crystal	symmetry	functional	result
Sc3PtAu2	P4/mmm	r²SCAN	absorption cross section per unit volume of a small sphere in water from 400 to 700 nm 29 μm²/μm³; absorption cross section per unit volume of a small sphere in water from 700 to 1350 nm 6.7 μm²/μm³
monoclinic potassium hexabromorhenate	C2/m	r²SCAN+rVV10 shifted to the HSE06 gap	refractive index at 589 nm for light polarized along c 2.08; n (E ∥ b, λ = 589 nm) 2.08; refractive index n at 589 nm for polarisation normal to (100) 2.10
trigonal I6 Sb1 Sr1 Tl1	P312	r²SCAN+rVV10	Vzz(Tl) 0.62 ×10²¹ V/m²; Tl-site field-gradient asymmetry parameter 0.00; Vzz(Sr) 1.10 ×10²¹ V/m²; Sr-site field-gradient asymmetry parameter 0.00; absolute value of the nuclear quadrupole coupling constant of strontium 8.08 MHz; maximum strontium nuclear quadrupole resonance (NQR) frequency 1.35 MHz
orthorhombic Lu3 O7 Ta1	C2221	r²SCAN	Vzz(Ta) 29.8 ×10²¹ V/m²; Ta-site field-gradient asymmetry parameter 0.10; absolute value of the nuclear quadrupole coupling constant of tantalum 2288 MHz; maximum tantalum nuclear quadrupole resonance (NQR) frequency 490 MHz
orthorhombic Cu1 Fe1 La2 Mg4	Amm2	r²SCAN	saturation magnetization 0.12 T; spin polarisation P(EF) -29 %
hexagonal Co1 Nb4 S8	P63/mmc	r²SCAN	C11 208 GPa; C12 57.2 GPa; C13 22.5 GPa; C33 111 GPa; C44 42.6 GPa
monoclinic As5 Sb1 Sc6	C2/m	r²SCAN	plasma frequency ωp 2.63 eV; √⟨v_F²⟩ 6.94 ×10⁵ m/s; figure of merit ρ0λ 50.4 ×10⁻¹⁶ Ω m²; plasma frequency along the direction where it is lowest 2.59 eV; max. plasma freq. 2.66 eV; best-axis ρλ 49.1 ×10⁻¹⁶ Ω m²
C6H16Cl2GeP2	C2/c	r²SCAN+rVV10	minimum carbon–hydrogen bond distance d_min 1.09 Å; minimum carbon–phosphorus bond distance d_min 1.80 Å; minimum germanium–phosphorus bond distance d_min 2.45 Å; minimum germanium–chlorine bond distance d_min 2.59 Å